Computed values

* Rb5PBr2 (P4/mmm): PET-MAD-S 1.6 (machine-learned potential) formation energy -1.05 eV per atom
* PtNi3Si4 (Pm): revTPSS DOS within ~0.2 eV of EF 0.277 states/eV per atom
* Cs4HgCdTe2 (R-3m): r2SCAN+rVV10 calculated E_gap 1.94 eV
* YIn2GaN4 (Pmm2): PET-OMat-S (machine-learned potential) average volume per atom 12.8 Å³/atom
* TiSiC2 (P3m1), P3m1 order with 12% unlike pairs: GGA-PBEsol average volume per atom 11.6 Å³/atom
* Ca2FeTaO6 (P4/mmm): PET-OMat-S (machine-learned potential) lowest Γ-point phonon frequency excluding acoustic modes (imaginary reported as negative) -80.12 cm^-1
* Hf2Ta2NbC5 (R-3m), -2% biaxial strain in the (0001) plane: SevenNet-l3i5 (machine-learned potential) average volume per atom 11.5 Å³/atom
* Al3PAs2 (Imm2), at 6 GPa: GGA-PBEsol lowest Γ-point phonon frequency excluding acoustic modes (imaginary reported as negative) 81.39 cm^-1
* BaHfO2 (R3m): MACE-MPA-0 (machine-learned potential) average volume per atom 20.0 Å³/atom
* Nb2RuCu (P4/mmm): GGA-PBEsol average volume per atom 15.1 Å³/atom
* Sc2In2GaN5 (R3m), +1.5% biaxial strain in the (0001) plane: LDA harmonic mean of the directional hole effective masses 0.691 m₀, elastic strain energy 6.822 meV/atom, mean in-plane stress σ∥ (positive = tensile) 6.690 GPa
* CdMnS2 (P3m1): PET-OMat-S (machine-learned potential) (remark: not the ground state) average volume per atom 24.1 Å³/atom
* CuAl (Pm-3m), on the lattice of NiAl: r²SCAN DOS within ~0.2 eV of EF 0.252 states/eV per atom, average Fermi velocity 9.067 10⁵ m/s
* TiVO4 (I-4m2): CHGNet 0.3.0 (machine-learned potential) average volume per atom 11.6 Å³/atom
* SnSiO4 (C2221), +2% biaxial strain in the (001) plane: B3LYP calculated direct band gap 5.078 eV
* SnSi4Ge5 (I-4m2), +0.5% uniaxial strain along [110]: GGA-PBEsol unit cell dimension a 4.001 Å, lattice parameter c 28.22 Å, density 4.368 g/cm3, mean nearest-neighbour distance 2.431 Å, shortest Sn–X distance (X in the first shell) 2.583 Å, distance from Sn to its farthest first-shell neighbor 2.583 Å